First-principles data

crystal & case & theory & remark & result \\
\hline
the gas-phase protolysis Ta(CH3)3Cl2 + HCOOH → Ta(HCOO)(CH3)3Cl + HCl & - & ωB97X-D3(BJ) & - & S(products) − S(reactants) at 298 K and 1 bar -30.7 J/(mol K); ZPE contribution to the enthalpy of reaction -8.1 kJ mol⁻¹ \\
the reaction Ta(CH3O)3(NH2)* → Ta(CH3O)2(NH2)* + CH3O* on N-terminated ε-TaN(10-11) & - & harmonic transition-state theory on rev-vdW-DF2 & this method missed its lab check on barriers & log10 of the forward rate coefficient in s⁻¹ at 200 °C 5.8; log10 of the forward rate coefficient in s⁻¹ at 300 °C 7.2; log10 of the forward rate coefficient in s⁻¹ at 400 °C 8.2; log10 kb (s⁻¹ per site, unit coverages) at 300 °C 4.5 \\
clean Si(001)-2×1 & band of the wag of GeH2 bonded to Ge (mixed with the wag of H bonded to Ge and Si; the higher in wavenumber of 2 such; one mode per cell) at the reacting site after the step Ge2H6(g) → Ge2H5* + H* (at the two atoms of one dimer (bare Si and bare Ge)), 2.4 nm² cell & PBEsol & not checked against measurements; the product may have lower forms & IR band intensity per simulation cell (electric field along the surface normal) 19 km/mol \\
SiO2(101) (α-cristobalite, 4.9 single silanols/nm²) & band of the Si-O stretch of OH bonded to Hf and Si (one mode per cell) at the reacting site after the step O-HfCl3* + HCOOH → O-HfCl2(O2CH)* + HCl (earlier: HfCl4 binds at O-H and loses Cl as HCl), 1.6 nm² surface cell & rev-vdW-DF2 & not checked against measurements; the product may have lower forms & IR band intensity per simulation cell (electric field along the surface normal) 41 km/mol \\